Compound & System & Functional & Remark & Result \\
\hline
amorphous oxide of Ga and Zn in the atomic ratio 1:5 & O atom (bonded to 4 Zn; 3.86 Å from the defect) at an O vacancy (charge 0; the missing O was bonded to 4 Zn; nearest metals Zn at 1.5 Å, Zn at 1.8 Å, Zn at 1.9 Å, Zn at 2.5 Å and Zn at 3.3 Å) & r2SCAN & such values missed their lab check; a learned potential made the glass & quadrupole coupling C_Q of ¹⁷O 2.23 MHz; field-gradient asymmetry η 0.89 \\
non-crystalline In–Ga–Zn oxide with [In]:[Ga]:[Zn] = 2:3:1 & O atom (bonded to 1 In, 2 Ga and 1 Zn at 1.88 to 2.27 Å), defect-free quenched configuration #8 & r²SCAN with semicore states & such values missed their lab check; a learned potential made the glass & quadrupole coupling C_Q of ¹⁷O 4.20 MHz \\
amorphous Ga-Zn oxide (Ga:Zn = 5:1) & O atom (bonded to 3 Ga at 1.90 to 1.98 Å), defect-free, quenched sample 6 & r²SCAN with semicore states & such values missed their lab check; a learned potential made the glass & quadrupole coupling C_Q of ¹⁷O 3.38 MHz \\
amorphous oxide of In and Ga in the atomic ratio 1:5 & O atom (bonded to 1 In and 2 Ga; 3.89 Å from the defect) at interstitial H (charge -1; as a hydroxyl; nearest metals In at 2.5 Å, Ga at 2.6 Å, Ga at 2.6 Å, In at 3.0 Å and Ga at 3.2 Å) & HSE06 on r²SCAN geometries & such values missed their lab check; a learned potential made the glass; metals trap two of the electrons, and in HSE06 such forms are almost never as stable as charge +1 & quadrupole coupling C_Q of ¹⁷O 5.09 MHz \\
amorphous In-Zn oxide (In:Zn = 2:1) & O atom (bonded to 2 In and 2 Zn; 3.45 Å from the defect) at an O vacancy (charge +2; the missing O was bonded to 1 In and 3 Zn; nearest metals Zn at 1.9 Å, Zn at 2.3 Å, Zn at 2.4 Å, In at 2.5 Å and In at 3.3 Å) & HSE06 on r²SCAN geometries & such values missed their lab check; a learned potential made the glass & quadrupole coupling C_Q of ¹⁷O 2.24 MHz \\
amorphous oxide of In and Ga in the atomic ratio 1:2 & O atom (bonded to 1 In and 2 Ga; 3.69 Å from the defect) at interstitial H (charge +1; as a hydroxyl; nearest metals Ga at 2.3 Å, Ga at 2.4 Å, In at 2.8 Å, Ga at 3.0 Å and Ga at 3.0 Å) & LAK on r²SCAN geometries & such values missed their lab check; a learned potential made the glass & quadrupole coupling C_Q of ¹⁷O 4.99 MHz \\
amorphous In-Ga-Zn oxide (In:Ga:Zn = 3:1:1) & O atom (bonded to 1 In and 2 Ga; 2.60 Å from the defect) at interstitial H (charge -1; as a hydroxyl; nearest metals Ga at 2.6 Å, Ga at 2.7 Å, In at 2.7 Å, In at 2.8 Å and In at 3.2 Å) & HSE06 on r²SCAN geometries & such values missed their lab check; a learned potential made the glass; metals trap two of the electrons, and in HSE06 such forms are almost never as stable as charge +1 & quadrupole coupling C_Q of ¹⁷O 4.02 MHz \\
amorphous In-Ga-Zn oxide (In:Ga:Zn = 1:3:2) & O atom (bonded to 1 In, 2 Ga and 1 Zn; to 1 In, 1 Ga and 1 Zn without the defect; 2.65 Å from the defect) at interstitial H (charge -1; as H on metal; nearest metals Zn at 1.7 Å, Zn at 1.7 Å, Ga at 2.6 Å, Ga at 3.0 Å and Zn at 3.6 Å) & HSE06 on r²SCAN geometries & such values missed their lab check; a learned potential made the glass; usually not the lowest form at this charge & quadrupole coupling C_Q of ¹⁷O 2.55 MHz \\
non-crystalline In–Ga–Zn oxide with [In]:[Ga]:[Zn] = 2:1:1 & O atom (bonded to 2 In and 2 Zn; 2.49 Å from the defect) at an O vacancy with one H 2.6 Å away (charge -1; as H on metal; the missing O was bonded to 1 In, 1 Ga and 2 Zn; the metals nearest to the vacant site are Ga at 1.6 Å, In at 1.7 Å, Zn at 2.2 Å, Zn at 2.3 Å and Zn at 3.6 Å) & HSE06 on r²SCAN geometries & such values missed their lab check; a learned potential made the glass; metals trap two of the electrons, and in HSE06 such forms are almost never as stable as charge +1 & quadrupole coupling C_Q of ¹⁷O 2.97 MHz \\
amorphous oxide of Ga and Zn in the atomic ratio 2:1 & O atom (bonded to 2 Ga and 2 Zn; 3.78 Å from the defect) at an O vacancy (charge 0; the missing O was bonded to 2 Ga and 1 Zn; nearest metals Ga at 1.4 Å, Zn at 1.7 Å, Ga at 1.8 Å, Zn at 3.3 Å and Ga at 3.5 Å) & HSE06 on r²SCAN geometries & such values missed their lab check; a learned potential made the glass & quadrupole coupling C_Q of ¹⁷O -2.80 MHz \\
amorphous In-Ga-Zn oxide (In:Ga:Zn = 10:1:1) & O atom (bonded to 3 In and 1 Zn; 3.37 Å from the defect) at an O vacancy holding one H (charge +1; as H on metal; the missing O was bonded to 1 In, 1 Ga and 1 Zn; nearest metals Ga at 1.8 Å, Zn at 2.0 Å, In at 2.2 Å, In at 3.3 Å and In at 3.7 Å) & HSE06 on r²SCAN geometries & such values missed their lab check; a learned potential made the glass; the structure isn't a minimum in HSE06 & quadrupole coupling C_Q of ¹⁷O 2.29 MHz \\
amorphous In-Ga-Zn oxide (In:Ga:Zn = 1:2:1) & O atom (bonded to 1 In and 2 Ga; to 3 Ga without the defect; 1.67 Å from the defect) at interstitial H (charge -1; as a hydroxyl; nearest metals In at 2.6 Å, In at 2.6 Å, Ga at 2.7 Å, Ga at 2.8 Å and Ga at 3.0 Å) & LAK on r²SCAN geometries & such values missed their lab check; a learned potential made the glass; metals trap two of the electrons, and in HSE06 such forms are almost never as stable as charge +1; includes a lasting rearrangement of the glass & quadrupole coupling C_Q of ¹⁷O -2.57 MHz \\
amorphous oxide of In and Zn in the atomic ratio 1:2 & O atom (bonded to 2 In and 2 Zn; 3.57 Å from the defect) at an O vacancy with one H 2.4 Å away (charge -1; as H on metal; the missing O was bonded to 2 In and 2 Zn; the metals nearest to the vacant site are In at 1.8 Å, Zn at 2.2 Å, In at 2.4 Å, Zn at 2.4 Å and Zn at 3.5 Å) & HSE06 on r²SCAN geometries & such values missed their lab check; a learned potential made the glass; it may ionize in a larger cell; metals trap two of the electrons, and in HSE06 such forms are almost never as stable as charge +1 & quadrupole coupling C_Q of ¹⁷O -1.35 MHz \\
amorphous oxide of In and Ga in the atomic ratio 3:1 & O atom (bonded to 2 In and 1 Ga; 2.92 Å from the defect) at an O vacancy with one H 3.6 Å away (charge -1; as H on metal; the missing O was bonded to 3 In and 1 Ga; the metals nearest to the vacant site are Ga at 1.3 Å, In at 1.7 Å, In at 2.6 Å, In at 2.6 Å and In at 3.7 Å) & r2SCAN & such values missed their lab check; a learned potential made the glass; metals trap two of the electrons, and in HSE06 such forms are almost never as stable as charge +1 & quadrupole coupling C_Q of ¹⁷O 4.31 MHz; field-gradient asymmetry η 0.69 \\
non-crystalline In–Ga–Zn oxide with [In]:[Ga]:[Zn] = 1:1:2 & O atom (bonded to 1 Ga and 3 Zn; 2.51 Å from the defect) at interstitial H (charge -1; as H on metal; nearest metals Ga at 1.6 Å, In at 2.2 Å, Zn at 2.6 Å, Zn at 2.7 Å and Ga at 3.6 Å) & LAK on r²SCAN geometries & such values missed their lab check; a learned potential made the glass; usually not the lowest form at this charge; includes a lasting rearrangement of the glass & quadrupole coupling C_Q of ¹⁷O -1.77 MHz \\
non-crystalline In–Ga–Zn oxide with [In]:[Ga]:[Zn] = 1:3:6 & O atom (bonded to 4 Zn; 3.10 Å from the defect) at an O vacancy holding one H (charge -1; as H on metal; the missing O was bonded to 2 Ga and 1 Zn; nearest metals Ga at 1.7 Å, Zn at 1.9 Å, Ga at 2.5 Å, Zn at 3.2 Å and Ga at 3.3 Å) & HSE06 on r²SCAN geometries & such values missed their lab check; a learned potential made the glass; it may ionize in a larger cell; metals trap two of the electrons, and in HSE06 such forms are almost never as stable as charge +1 & quadrupole coupling C_Q of ¹⁷O 1.27 MHz \\
amorphous In-Ga-Zn oxide (In:Ga:Zn = 5:1:6) & O atom (bonded to 2 In and 2 Zn; 2.21 Å from the defect) at an O vacancy (charge +2; the missing O was bonded to 2 In and 2 Zn; nearest metals Zn at 2.1 Å, In at 2.2 Å, In at 2.3 Å, Zn at 2.4 Å and Zn at 3.2 Å) & HSE06 on r²SCAN geometries & such values missed their lab check; a learned potential made the glass & quadrupole coupling C_Q of ¹⁷O 3.84 MHz \\
amorphous Ga-Zn oxide (Ga:Zn = 1:1) & O atom (bonded to 2 Ga and 2 Zn; to 2 Ga and 1 Zn without the defect; 2.44 Å from the defect) at an O vacancy holding two H (charge +2; as one H on metal and a hydroxyl; the missing O was bonded to 2 Ga and 1 Zn; nearest metals Ga at 1.7 Å, Ga at 1.9 Å, Zn at 2.3 Å, Zn at 2.7 Å and Ga at 3.4 Å) & r2SCAN & such values missed their lab check; a learned potential made the glass & quadrupole coupling C_Q of ¹⁷O -2.49 MHz; field-gradient asymmetry η 0.84 \\
non-crystalline In–Ga–Zn oxide with [In]:[Ga]:[Zn] = 3:2:1 & O atom (bonded to 2 In and 1 Ga; 3.59 Å from the defect) at an O vacancy holding one H (charge -1; as H on metal; the missing O was bonded to 2 In and 2 Ga; nearest metals Ga at 1.6 Å, In at 2.1 Å, Ga at 2.2 Å, In at 2.8 Å and Zn at 3.4 Å) & HSE06 on r²SCAN geometries & such values missed their lab check; a learned potential made the glass; it may ionize in a larger cell; metals trap two of the electrons, and in HSE06 such forms are almost never as stable as charge +1 & quadrupole coupling C_Q of ¹⁷O 5.11 MHz \\
amorphous oxide of In and Zn in the atomic ratio 1:1 & O atom (bonded to 1 In and 3 Zn; 3.93 Å from the defect) at interstitial H (charge -1; as H on metal; nearest metals Zn at 1.7 Å, Zn at 1.8 Å, Zn at 2.8 Å, Zn at 3.1 Å and In at 3.5 Å) & LAK on r²SCAN geometries & such values missed their lab check; a learned potential made the glass; usually not the lowest form at this charge & quadrupole coupling C_Q of ¹⁷O -1.90 MHz \\
amorphous In-Ga oxide (In:Ga = 2:1) & O atom (bonded to 2 In and 1 Ga at 1.92 to 2.13 Å) (the lower in coupling of 2 such), defect-free, quenched sample 3 & r²SCAN with semicore states & such values missed their lab check; a learned potential made the glass & quadrupole coupling C_Q of ¹⁷O 4.72 MHz \\
amorphous-phase Ga2O3 & O atom (bonded to 3 Ga; 2.61 Å from the defect) at an O vacancy with one H 2.9 Å away (charge -1; as H on metal; the missing O was bonded to 3 Ga; the metals nearest to the vacant site are Ga at 1.3 Å, Ga at 1.6 Å, Ga at 2.6 Å, Ga at 3.5 Å and Ga at 3.5 Å) & LAK on r²SCAN geometries & such values missed their lab check; a learned potential made the glass; metals trap two of the electrons & quadrupole coupling C_Q of ¹⁷O 6.01 MHz \\
amorphous oxide of In and Zn in the atomic ratio 1:5 & O atom (bonded to 5 Zn; 3.41 Å from the defect) at an O vacancy with one H 2.3 Å away (charge -1; as H on metal; the missing O was bonded to 1 In and 4 Zn; the metals nearest to the vacant site are Zn at 1.5 Å, Zn at 1.7 Å, Zn at 2.0 Å, Zn at 2.4 Å and In at 2.4 Å) & HSE06 on r²SCAN geometries & such values missed their lab check; a learned potential made the glass; it may ionize in a larger cell; metals trap two of the electrons, and in HSE06 such forms are almost never as stable as charge +1 & quadrupole coupling C_Q of ¹⁷O -0.96 MHz \\
amorphous In2O3 & O atom (bonded to 4 In at 2.09 to 2.23 Å), defect-free, quenched sample 7 & LAK on r²SCAN geometries & such values missed their lab check; a learned potential made the glass & quadrupole coupling C_Q of ¹⁷O -2.34 MHz \\
InGaZnO4 quenched into the amorphous state at 3 K ps⁻¹ & O atom (bonded to 1 In and 3 Zn; 3.88 Å from the defect) at interstitial H (charge -1; as H on metal; nearest metals Ga at 1.8 Å, In at 1.9 Å, Ga at 2.6 Å, In at 2.8 Å and Zn at 3.5 Å) & HSE06 on r²SCAN geometries & such values missed their lab check; a learned potential made the glass; usually not the lowest form at this charge; includes a lasting rearrangement of the glass & quadrupole coupling C_Q of ¹⁷O 1.46 MHz \\
amorphous In-Ga-Zn oxide (In:Ga:Zn = 1:4:1) & O atom (bonded to 1 In, 1 Ga and 1 Zn; 2.01 Å from the defect) at interstitial H (charge -1; as a hydroxyl; nearest metals Ga at 2.5 Å, In at 2.7 Å, In at 2.8 Å, In at 3.2 Å and Ga at 3.2 Å) & HSE06 on r²SCAN geometries & such values missed their lab check; a learned potential made the glass; metals trap two of the electrons, and in HSE06 such forms are almost never as stable as charge +1 & quadrupole coupling C_Q of ¹⁷O 4.74 MHz \\
amorphous In-Ga-Zn oxide (In:Ga:Zn = 2:1:3) & O atom (bonded to 1 In, 1 Ga and 2 Zn at 1.90 to 2.20 Å), defect-free, quenched sample 6 & LAK on r²SCAN geometries & such values missed their lab check; a learned potential made the glass & quadrupole coupling C_Q of ¹⁷O 2.33 MHz \\
amorphous oxide of In and Zn in the atomic ratio 5:1 & O atom (bonded to 2 In and 2 Zn; 2.66 Å from the defect) at interstitial H (charge -1; as H on metal; nearest metals In at 1.9 Å, In at 2.0 Å, In at 2.9 Å, Zn at 3.1 Å and Zn at 3.4 Å) & LAK on r²SCAN geometries & such values missed their lab check; a learned potential made the glass; usually not the lowest form at this charge & quadrupole coupling C_Q of ¹⁷O -1.86 MHz \\
amorphous In-Ga oxide (In:Ga = 1:1) & O atom (bonded to 1 In and 2 Ga; 3.71 Å from the defect) at interstitial H (charge +1; as a hydroxyl; nearest metals Ga at 2.5 Å, In at 2.6 Å, In at 2.9 Å, Ga at 3.1 Å and Ga at 3.2 Å) & HSE06 on r²SCAN geometries & such values missed their lab check; a learned potential made the glass & quadrupole coupling C_Q of ¹⁷O 5.55 MHz \\
amorphous oxide of Ga and Zn in the atomic ratio 1:2 & O atom (neighbours Ga at 1.82 Å (which has 4 O), Zn at 1.93 Å (4 O), Zn at 1.95 Å (4 O); 3.23 Å from the defect) at an O vacancy holding one H (charge -1; as H on metal; the missing O was bonded to 1 Ga and 2 Zn; nearest metals Zn at 1.4 Å, Ga at 1.6 Å, Zn at 2.3 Å, Zn at 3.2 Å and Zn at 3.3 Å) & HSE06 on r²SCAN geometries & such values missed their lab check; a learned potential made the glass; metals trap two of the electrons, and in HSE06 such forms are almost never as stable as charge +1 & quadrupole coupling C_Q of ¹⁷O 5.84 MHz; field-gradient asymmetry η 0.81 \\
non-crystalline In–Ga–Zn oxide with [In]:[Ga]:[Zn] = 4:2:3 & O atom (bonded to 1 In, 1 Ga and 2 Zn; 2.97 Å from the defect) at an O vacancy (charge 0; the missing O was bonded to 1 In, 1 Ga and 1 Zn; nearest metals Ga at 1.7 Å, Zn at 1.9 Å, In at 2.4 Å, Zn at 3.0 Å and Zn at 3.5 Å) & r2SCAN & such values missed their lab check; a learned potential made the glass & quadrupole coupling C_Q of ¹⁷O 2.84 MHz; field-gradient asymmetry η 0.21 \\
non-crystalline In–Ga–Zn oxide with [In]:[Ga]:[Zn] = 1:1:4 & O atom (bonded to 1 In, 1 Ga and 1 Zn; 3.71 Å from the defect) at interstitial H (charge -1; as a hydroxyl; nearest metals Ga at 2.5 Å, Zn at 2.6 Å, Zn at 2.6 Å, Zn at 2.9 Å and Ga at 2.9 Å) & LAK on r²SCAN geometries & such values missed their lab check; a learned potential made the glass; it may ionize in a larger cell; metals trap two of the electrons, and in HSE06 such forms are almost never as stable as charge +1 & quadrupole coupling C_Q of ¹⁷O 3.79 MHz \\